formula  symmetry  system  theory  remark  result
rhombohedral Bi6WO12  R-3  -  r2SCAN meta-GGA  -  unit-cell parameter a 10.45 Å; c-axis length 9.353 Å; density ρ 9.185 g cm⁻³; mean nearest-neighbour distance 2.074 Å; Bi–neighbour distance averaged over the 7 closest atoms 2.519 Å
tetragonal Rb2WOCl5  I4mm  +1.5% axial strain in the [001] direction  r2SCAN meta-GGA  -  unit-cell parameter a 6.951 Å; c-axis length 10.14 Å; density ρ 3.713 g cm⁻³; mean nearest-neighbour distance 2.498 Å; minimum first-shell distance around O 1.705 Å; longest center-to-vertex distance in the O coordination polyhedron 1.705 Å
monoclinic CoAuBi3  P21/m  -  DFT (PBEsol)  without LO-TO splitting  highest Γ-point phonon frequency 239 cm⁻¹
2H-BaNiO3  P63/mmc  -3% uniaxial strain along [0001], other dimensions held  r2SCAN meta-GGA  without LO-TO splitting  highest Γ-point phonon frequency 681 cm⁻¹
Mo3WO12  P4  -  HSE06 hybrid DFT  -  volume per atom 13.9 Å³ per atom
rhombohedral BeCd3S2Se2  R3m  -  DFT (PBEsol)  -  ΔH_f -0.62 eV atom⁻¹
tetragonal Al4PAs3  P-4m2  ε_biax = +1% in the (001) plane  r2SCAN meta-GGA  -  computed energy gap 1.70 eV
monoclinic InGeScTe3  C2  -  r2SCAN+rVV10  -  volume per atom 28.7 Å³ per atom
Co2AlSi2  P-3m1  +1% biaxial strain in the (0001) plane  HSE06 hybrid DFT  -  computed energy gap 0.00 eV
orthorhombic TiAuZnSn  Pmmm  -  r2SCAN meta-GGA  -  lowest ω_opt(Γ) (< 0 if imaginary) 42.64 cm⁻¹
WMn2Pt  P4/mmm  -  PET-OMat-S (machine-learned potential)  -  volume per atom 13.7 Å³ per atom
Ba2ZnCdSn2  C2/m  -  r2SCAN meta-GGA  -  density ρ 5.761 g cm⁻³; mean nearest-neighbour distance 3.051 Å; unit-cell parameter a 21.46 Å; unit-cell parameter b 4.816 Å; c-axis length 8.354 Å; conventional-cell β 112.9 degrees